DFT-r2SCAN predicts that Ca$_2$AgGa$_7$ in P4mm, no. 99 has a volume-normalized absorption cross section of a small nanosphere in water (400–700 nm) of 10 μm²/μm³ and a volume-normalized absorption cross section of a small nanosphere in water (700–1350 nm) of 4.5 μm²/μm³. DFT-r2SCAN predicts that BaMgPd$_2$Zn$_2$ in P$\bar{3}$m1, no. 164 has a volume-normalized absorption cross section of a small nanosphere in water (400–700 nm) of 31 μm²/μm³ and a volume-normalized absorption cross section of a small nanosphere in water (700–1350 nm) of 3.5 μm²/μm³. DFT-r2SCAN gives Mo$_2$N in Pbcn, no. 60 a volume-normalized absorption cross section of a small nanosphere in water (400–700 nm) of 11 μm²/μm³ and a volume-normalized absorption cross section of a small nanosphere in water (700–1350 nm) of 3.8 μm²/μm³. DFT-r2SCAN predicts that ScCoSi2 in Pnma has a volume-normalized absorption cross section of a small nanosphere in water (400–700 nm) of 11 μm²/μm³ and a volume-normalized absorption cross section of a small nanosphere in water (700–1350 nm) of 3.3 μm²/μm³. DFT-r2SCAN gives Hf4Ga2CN in P-3m1 a volume-normalized absorption cross section of a small nanosphere in water (400–700 nm) of 14 μm²/μm³ and a volume-normalized absorption cross section of a small nanosphere in water (700–1350 nm) of 5.4 μm²/μm³. DFT-r2SCAN gives La$_8$CoNi$_2$Ru in P2/m, no. 10 a volume-normalized absorption cross section of a small nanosphere in water (400–700 nm) of 15 μm²/μm³ and a volume-normalized absorption cross section of a small nanosphere in water (700–1350 nm) of 5.1 μm²/μm³. DFT-r2SCAN gives Rb$_4$CePa$_3$O$_{12}$ in Im$\bar{3}$m, no. 229 a volume-normalized absorption cross section of a small nanosphere in water (400–700 nm) of 1.8 μm²/μm³ and a volume-normalized absorption cross section of a small nanosphere in water (700–1350 nm) of 2.8 μm²/μm³. DFT-r2SCAN predicts that TiNb2 in I4/mmm has a volume-normalized absorption cross section of a small nanosphere in water (400–700 nm) of 15 μm²/μm³ and a volume-normalized absorption cross section of a small nanosphere in water (700–1350 nm) of 3.6 μm²/μm³. DFT-r2SCAN gives Rh$_5$GaAl$_2$ in Pbam, no. 55 a volume-normalized absorption cross section of a small nanosphere in water (400–700 nm) of 14 μm²/μm³ and a volume-normalized absorption cross section of a small nanosphere in water (700–1350 nm) of 3.9 μm²/μm³. DFT-r2SCAN predicts that Sc$_2$Rh$_5$InSi$_2$ in P4/mbm, no. 127 has a volume-normalized absorption cross section of a small nanosphere in water (400–700 nm) of 16 μm²/μm³ and a volume-normalized absorption cross section of a small nanosphere in water (700–1350 nm) of 4.4 μm²/μm³. DFT-r2SCAN gives SrPtP in P2$_1$3, no. 198 a volume-normalized absorption cross section of a small nanosphere in water (400–700 nm) of 16 μm²/μm³ and a volume-normalized absorption cross section of a small nanosphere in water (700–1350 nm) of 8.3 μm²/μm³. DFT-r2SCAN predicts that Mg2CoAuN in P4/mmm has a volume-normalized absorption cross section of a small nanosphere in water (400–700 nm) of 18 μm²/μm³ and a volume-normalized absorption cross section of a small nanosphere in water (700–1350 nm) of 4.0 μm²/μm³.